DFT results

Li2SrBr4 (space group P4122) / HSEsol / heat of formation -1.94 eV atom⁻¹
Er$_{8}$Os$_{5}$Cu$_{3}$ (space group Pmm2, no. 25) / r²SCAN / heat of formation -0.25 eV atom⁻¹